AlRu4Hf3 in Pmmm, orthorhombic by hybrid DFT (HSE06) -> calculated E_gap 0.00 eV
NiCo4Ru in Amm2, orthorhombic, (010)-oriented surface, 5.0 Å thick by hybrid DFT (HSE06) -> calculated E_gap 0.00 eV
LaMnRuP2 in I-4m2 by DFT (PBEsol) -> calculated E_gap 0.00 eV
Ga2Pb7 in P-31m, trigonal by WC -> calculated E_gap 0.00 eV
Cu8Ni in I4/mmm, tetragonal, (001)-oriented surface, 7.1 Å thick by r²SCAN+rVV10 -> calculated E_gap 0.00 eV
SnKH in Ama2, orthorhombic, (100)-oriented surface, 11.7 Å thick by hybrid DFT (HSE06) -> calculated E_gap 0.40 eV
CuRbFCl2 in I4/mcm, tetragonal, (100)-oriented surface, 3.6 Å thick by hybrid DFT (HSE06) -> calculated E_gap 0.00 eV
V4Zr3HfC6N2 in Pm, monoclinic by hybrid DFT (HSE06) -> calculated E_gap 0.00 eV
Pt2Cu in I4/mmm, (001) surface, 22.3 Å film by hybrid DFT (HSE06) -> calculated E_gap 0.00 eV
In4Bi5AgAu6 in Fmmm, orthorhombic by DFT (r2SCAN) -> calculated E_gap 0.00 eV
Hf2S3Se in P21/m, sheet, 2 layers by HSE06+D3 -> calculated E_gap 1.64 eV
ZnFe8 in I4/mmm, tetragonal by hybrid DFT (HSE06) -> calculated E_gap 0.00 eV
BiPd4As3 in Imm2, orthorhombic, (010)-oriented surface, 12.0 Å thick by rev-vdW-DF2 -> calculated E_gap 0.00 eV
MoW2S4Te2 in Cm, monoclinic by HSE06+D3 -> calculated E_gap 1.32 eV
alpha-Li2O, (311)-oriented surface, 9.7 Å thick by DFT (LDA) -> calculated E_gap 2.75 eV; vs expt.: bulk Li2O (Fm-3m): band gap 8.0 eV (single crystal)
Zn2Y2Ca in P4/mbm, tetragonal, (100)-oriented surface, 12.3 Å thick by hybrid DFT (HSE06) -> calculated E_gap 0.00 eV
ScCuIn in P63/mmc, (11-20) surface, 9.0 Å film by HISS -> calculated E_gap 0.00 eV
LiNa2PSe4 in I-4, tetragonal, (100)-oriented surface, 14.2 Å thick by PBEsol+D3(BJ) -> calculated E_gap 1.56 eV
PbNb8 in I4/mmm, tetragonal by hybrid DFT (HSE06) -> calculated E_gap 0.00 eV
Zn5NbHf4 in P4/mmm, tetragonal, (101)-oriented surface, 13.0 Å thick by DFT (r2SCAN) -> calculated E_gap 0.00 eV
Ir2Y5 in C2/c, monoclinic, (001)-oriented surface, 10.6 Å thick by hybrid DFT (HSE06) -> calculated E_gap 0.00 eV
Mn3Ta2Si in P63/mmc, hexagonal, (10-10)-oriented surface, 12.5 Å thick by HISS -> calculated E_gap 0.00 eV
FeKCl4 in P21/c, monoclinic, (001)-oriented surface, 9.7 Å thick by hybrid DFT (HSE06) -> calculated E_gap 3.64 eV
GaHg2CsSe4 in I222, orthorhombic, (100)-oriented surface, 13.3 Å thick by DFT (PBEsol) -> calculated E_gap 1.66 eV
Ba4SrAu in P21/m, (010) surface, 8.4 Å film by hybrid DFT (HSE06) -> calculated E_gap 0.00 eV
SnSiO4 in Cmmm, (010) surface, 9.7 Å film by HSE06@PBE -> calculated E_gap 3.19 eV
ScAl2 in P63/mmc, (10-10) surface, 4.6 Å film by hybrid DFT (HSE06) -> calculated E_gap 0.00 eV; vs expt.: bulk ScAl2 (C15 (Cu2Mg type), Fd-3m): band gap 0 eV (a metal, no gap)
MnPtSe4 in C2/m by hybrid DFT (HSE06) (remark: not the ground state) -> calculated E_gap 0.00 eV
Nb2Ti4CN5 in C2/m, monoclinic, (100)-oriented surface, 4.5 Å thick by DFT (PBEsol) -> calculated E_gap 0.00 eV
V2Mg3O8 in R-3m, rhombohedral by hybrid DFT (HSE06) -> calculated E_gap 5.13 eV; vs expt.: V2Mg3O8 (Cmce): optical gap 3.85 eV (fundamental absorption boundary, optical absorption)
Zn3Ag4 in I4/mmm, tetragonal by DFT (r2SCAN) (remark: doubtful: it relaxed to a cell whose proportions differ from the given one's by over 8%) -> calculated E_gap 0.00 eV
Zn2Cd3SeTe4 in Imm2, orthorhombic, (010)-oriented surface, 6.6 Å thick by DFT (r2SCAN) -> calculated E_gap 1.54 eV